Computed values

MgAg2Cu(100) [#139] (8.0 Å thick layer) was studied in EAM (force field), where its surface energy σ equals 0.9 J/m^2.
GaAl2As3(11-20) [#156] (4.0 Å thick layer) was studied in DFT (PBEsol), where its electron affinity χ equals 3.8 eV.